With r²SCAN, we obtain for the (001) monoclinic tungstia surface (#14) an ionisation energy of 8.12 eV.
With r²SCAN, we obtain for the (111) Sc$_{3}$AlH surface (#221) a surface energy per unit area of 1.17 J/m^2.
With r²SCAN, we obtain for the (100) yttrium dodecaboride surface (#225) a surface energy per unit area of 2.72 J/m^2.
Calculations on KGa3Al2SnP6 (P63mc) with HSE06 yield a volume per atom of 22.3 A^3/atom.
Calculations on the (001) Rb$_{3}$Au$_{3}$Zn$_{4}$ surface (#11) with r²SCAN yield a surface energy per unit area of 0.30 J/m^2.
Calculations on Rb$_{2}$ZrAs$_{2}$ (#115) with r2SCAN+rVV10 yield a lowest optical phonon frequency ω$_{opt}$(Γ) of 64 cm⁻¹ and a maximum zone-center phonon frequency with LO-TO splitting of 262 cm⁻¹.
With Boltzmann equation in PET-MAD, on a structure that the potential relaxed and DFT didn't, with Cd's mass set to 65, we obtain for CuCdSi$_{3}$As$_{5}$ (#1) (temperature: 300, mass of: Cd, mass: 65.0) an average κ$_{L}$ at 300 K (MLIP, BTE, one element's mass modified) of 10.32 W m-1 K-1, a lattice thermal conductivity along the most conductive direction at 300 K from the Boltzmann transport equation (machine-learned potential, atomic mass of one element changed) of 10.91 W m-1 K-1, a lattice thermal conductivity along the least conductive direction at 300 K (BTE, machine-learned potential, atomic mass of one element changed) of 9.72 W m-1 K-1, a lattice thermal conductivity anisotropy ratio κ$_{max}$/κ$_{min}$ at 300 K (BTE, machine-learned potential, one element's mass changed) of 1.12, an average isotopically pure lattice thermal conductivity at 300 K (BTE, machine-learning potential, atomic mass of one element changed) of 10.42 W m-1 K-1 and an average fractional linewidth Γ/ω at T = 300 K from the ML-potential phonon BTE with a fictitious mass for one atomic species of 0.75 %.
Calculations on the (100) La$_{2}$MgO$_{4}$ surface (#64) with r²SCAN (remark: may be polar) yield a surface energy per unit area of 2.37 J/m^2.
Calculations on Y$_{4}$Rh$_{3}$ (#166) with GGA-PBEsol yield a bulk modulus B$_{0}$ of 94 GPa.
With GGA-PBEsol, we obtain for AgCd$_{4}$O$_{4}$ (#87) a volume per atom of 14.3 A^3/atom.
With r2SCAN+D4, we obtain for ordered GaGeSe$_{0.5}$S$_{0.5}$ (#160) a calculated Kane energy at the minimum direct band gap of 0.57 eV.
With r²SCAN, we obtain for Ta$_{2}$WRu (#225) a photon-energy span of the hyperbolic band of 0.00 eV, a chroma C* of 6, a CIELAB lightness of 84, an a* (CIE 1976 L*a*b*) of 0.00, a CIELAB yellow-blue coordinate b* of 6 and a minimum plasma frequency over polarization directions of 3.85 eV.
Calculations on KBiTi$_{2}$O$_{6}$ (#99) with r2SCAN, at 0 K, by one route yield a spontaneous electric polarisation (P$_{s}$) of 109.8 μC/cm2.
Calculations on Fe$_{2}$VO$_{5}$ (#15) with HSE06, on the structure from r2SCAN+U, of the electrons alone, at long wavelengths yield an optical refractive index of 2.506 and an optical birefringence of 0.125.
With linear response in PBEsol, we obtain for Co$_{3}$BeSi$_{4}$ (#166) a total EPC strength of 0.36.
With r²SCAN, we obtain for the (01$\bar{1}$8) Sc$_{4}$SiBiTe$_{2}$ surface (#166) a work function φ of 3.68 eV.
Calculations on ScTi$_{2}$N$_{2}$ (#164) with r2SCAN+D4 yield a heat of formation of -1.69 eV/atom.
With r2SCAN+U, we obtain for Zn3Mn5O8 (P-4) a volume per atom of 12.7 A^3/atom.
With r2SCAN+rVV10, we obtain for nitrosyl hexafluorophosphate (#4) an energy relative to competing phases of -42 meV per atom.
With r²SCAN, we obtain for the (001) Rb$_{2}$Si$_{4}$O$_{9}$ surface (#12) a surface energy per unit area of 0.30 J/m^2.
With GGA-PBEsol, we obtain for Mg5Al6O14 (Pmma) a volume per atom of 9.5 A^3/atom.
With r²SCAN, we obtain for dititanium trioxide (#12) a maximum magnetic moment on an individual atom of 0.34 μB, a magnetisation μ$_{0M}$ of 0.00 T, a magnitude of the spin polarisation of the Fermi-level density of states of 0.00 % and a min(E$_{non}$-FM) − E$_{FM}$ of -5.9 meV per magnetic atom.
Calculations on Hg3ZnS4 (Pmn21) with r2SCAN's bands fitted to HSE06's (with spin-orbit coupling) yield an E$_{g}$ used (HSE06+SOC) of 1.08 eV.
With r²SCAN, we obtain for Ti$_{3}$SiN$_{2}$ (#194) (spin-orbit: if heavy) a ρ(300 K) for 8 nm × 8 nm wire (r2SCAN, SOC-corrected where applicable) of 65.4 uOhm cm.